Simulation summary

Ag2HgGeS2Se2 (Fmm2), chlorine substituting for selenium, 1 out of 8; r2SCAN; unit-cell parameter a 8.002 Å; unit-cell parameter b 8.624 Å; lattice constant c 11.71 Å; mean dopant–neighbour distance over the 4 closest atoms 3.070 Å; change in cell volume per atom 1.645 %